{"formula": "SrCuSeF", "sg": "P4/nmm", "xc": "DFT-HSE06", "remark": "or more", "HSE06-calculated hole mass mh along the highest-mass direction [m_0]": 50}
{"formula": "ordered Hg0.2Zn0.8Se", "sg": "R3m", "xc": "DFT-HSE06", "remark": "or more", "HSE06-calculated hole mass mh along the highest-mass direction [m_0]": 50}
{"formula": "ordered CdTe0.2S0.8", "sg": "I-4m2", "xc": "DFT-HSE06", "remark": "or more", "HSE06-calculated hole mass mh along the highest-mass direction [m_0]": 50}